Compound; Case; Functional; Shortest distance from the molecule's C to the surface's W [Å]; Shortest distance from the molecule's N to the surface's W [Å]; Maximum C–C bond elongation in the adsorbed molecule relative to the free molecule [%]; Bader net charge of the adsorbate [e]
bare W(110) surface; 1,3-dimethylimidazol-2-ylidene adsorbed, supercell area of 1.13 nm²; r2SCAN+rVV10; 2.11; 2.10; 8; -1.21